Within r2SCAN+rVV10, Ag2ZrTe3 [C2/m] is found to have a density of 6.87 g/cm³, an energy above competing phases of 7 meV/atom and a cohesive energy of 3.87 eV/atom.
Within r²SCAN, AgCdGaTe3 [Cc] is found to have a density of 5.78 g/cm³, an energy above competing phases of 15 meV/atom and a cohesive energy of 2.67 eV/atom.
Within r2SCAN+rVV10, elpasolite K2NaScF6 [Fm-3m] is found to have a density of 2.95 g/cm³, an energy above competing phases of -28 meV/atom and a cohesive energy of 4.86 eV/atom.
Within r²SCAN, marcasite LiO2 [Pnnm] is found to have a density of 2.41 g/cm³, an energy above competing phases of 40 meV/atom and a cohesive energy of 3.41 eV/atom.
Within r²SCAN, MgSnTm [No. 139] is found to have a density of 7.00 g/cm³, an energy above competing phases of -62 meV/atom and a states at Fermi level of 0.30 per eV per atom.
Ag2BeGeS4 [I-42m] was studied in r2SCAN+rVV10, where its density equals 4.54 g/cm³ and its cohesive energy equals 3.80 eV/atom.
Within r2SCAN+rVV10, VS3 [P21/m] is found to have a density of 3.43 g/cm³, an energy above competing phases of 23 meV/atom and a cohesive energy of 4.33 eV/atom.
Within r²SCAN, Ho₂O₇Ti₂ [No. 227] is found to have a density of 7.03 g/cm³ and an energy above competing phases of 14 meV/atom. Experimentally, it has a density of 6.94 g/cm³.
LaHfPd6 [P4/mmm] was studied in r²SCAN, where its density equals 11.59 g/cm³, its energy above competing phases equals 5 meV/atom, its cohesive energy equals 5.21 eV/atom and its states at Fermi level equals 0.19 per eV per atom.
Within r²SCAN, kagome CoSn is found to have a density of 8.62 g/cm³, an energy above competing phases of 52 meV/atom, a cohesive energy of 3.94 eV/atom and a states at Fermi level of 0.51 per eV per atom.
ClLiO₄ [No. 63] was studied in r2SCAN+rVV10, where its density equals 2.68 g/cm³, its energy above competing phases equals 64 meV/atom and its cohesive energy equals 3.05 eV/atom. In experiments on ClLiO4 (Pnma), the density is 2.429 g/cm³.
MgRh₂Y₆ [No. 71] was studied in r²SCAN, where its density equals 5.31 g/cm³, its energy above competing phases equals 19 meV/atom, its cohesive energy equals 4.62 eV/atom and its states at Fermi level equals 0.97 per eV per atom.
Within r²SCAN, PSr [No. 189] is found to have a density of 3.46 g/cm³, an energy above competing phases of -26 meV/atom and a cohesive energy of 3.84 eV/atom.
Within r²SCAN, rock-salt BHf [No. 225] is found to have a density of 11.19 g/cm³, a cohesive energy of 6.75 eV/atom and a states at Fermi level of 0.509 per eV per atom. In the lab, it shows a density of 12.8 g/cm³ (cubic).
Within r²SCAN, Hg2ZnS3 [Cmc21] is found to have a density of 6.59 g/cm³, an energy above competing phases of 27 meV/atom and a cohesive energy of 2.34 eV/atom.
Within r2SCAN+rVV10, ordered Mg₀.₅Cd₀.₅Br₂ [No. 166] is found to have a density of 4.56 g/cm³, an energy above competing phases of 5 meV/atom and a cohesive energy of 2.89 eV/atom.
CdSSe₄Zn₄ [No. 160] was studied in r2SCAN+rVV10, where its density equals 5.23 g/cm³, its energy above competing phases equals 17 meV/atom and its cohesive energy equals 3.01 eV/atom.
Within r2SCAN+rVV10, Cu2ZnSiTe2S2 [C2] is found to have a density of 5.19 g/cm³ and a cohesive energy of 3.64 eV/atom.
Within r²SCAN, BCo₂ [No. 140] is found to have a density of 8.29 g/cm³, an energy above competing phases of 11 meV/atom, a cohesive energy of 5.40 eV/atom and a states at Fermi level of 0.41 per eV per atom. In experiments on it, the density is 8100 kg/m³.
Within r²SCAN, Dy₂PdTb [No. 62] is found to have a density of 8.89 g/cm³, an energy above competing phases of -1 meV/atom and a states at Fermi level of 0.95 per eV per atom.
InS₆Y₃ [No. 146] was studied in r²SCAN, where its density equals 3.87 g/cm³, its energy above competing phases equals 46 meV/atom and its cohesive energy equals 5.20 eV/atom.
Within r2SCAN+rVV10, La₄O₄Se₃ [No. 38] is found to have a density of 6.19 g/cm³, an energy above competing phases of -36 meV/atom and a cohesive energy of 6.47 eV/atom. Experimentally, it has a density of 6.1 g/cm³ (single crystal, X-ray diffraction).
Pd₃Te [No. 82] was studied in r²SCAN, where its density equals 10.66 g/cm³, its energy above competing phases equals 35 meV/atom, its cohesive energy equals 3.88 eV/atom and its states at Fermi level equals 0.35 per eV per atom.
Within r²SCAN, Bi₂Sr₂Te₅ [No. 164] is found to have a density of 6.13 g/cm³, an energy above competing phases of 36 meV/atom and a cohesive energy of 3.19 eV/atom.
B₂C₂Ca [No. 140] was studied in r2SCAN+rVV10, where its density equals 2.72 g/cm³, its energy above competing phases equals -80 meV/atom and its cohesive energy equals 6.49 eV/atom.
Within r²SCAN, Mg₂S₄SeZn₃ [No. 36] is found to have a density of 3.50 g/cm³, an energy above competing phases of 18 meV/atom and a cohesive energy of 3.43 eV/atom.
HfNbAs [Pnma] was studied in r²SCAN, where its density equals 10.70 g/cm³, its energy above competing phases equals -97 meV/atom, its cohesive energy equals 6.11 eV/atom and its states at Fermi level equals 0.47 per eV per atom.
ordered TiGe₀.₅Si₀.₅ [No. 11] was studied in r²SCAN, where its density equals 5.32 g/cm³, its energy above competing phases equals 15 meV/atom, its cohesive energy equals 5.19 eV/atom and its states at Fermi level equals 0.24 per eV per atom.
Within r²SCAN, Ca₂CdO₄Sr [No. 65] is found to have a density of 4.97 g/cm³, an energy above competing phases of 33 meV/atom and a cohesive energy of 4.94 eV/atom.
Al₂CuNTi₃ [No. 227] was studied in r²SCAN, where its density equals 4.92 g/cm³, its energy above competing phases equals -15 meV/atom, its cohesive energy equals 5.20 eV/atom and its states at Fermi level equals 0.65 per eV per atom.
Within GGA-PBEsol, Ag₂S₃Si [No. 14] is found to have a density of 4.59 g/cm³ and an energy above competing phases of 5 meV/atom. Experiment gives it a density of 4.3988 g/cm³ (monoclinic, calculated from X-ray cell).
Within r2SCAN+rVV10, HgPm₆S₄ [No. 63] is found to have a density of 7.15 g/cm³, an energy above competing phases of -11 meV/atom and a states at Fermi level of 0.44 per eV per atom.